Calculated properties

When Ba2RhNi2 (space group R-3m) is calculated with PBEsol, the lattice parameter along the a axis is 4.230 Å, the unit-cell parameter c is 27.57 Å, the density ρ is 5.771 g/cm3, the mean NN distance is 2.571 Å and the shortest interatomic distance is 2.463 Å.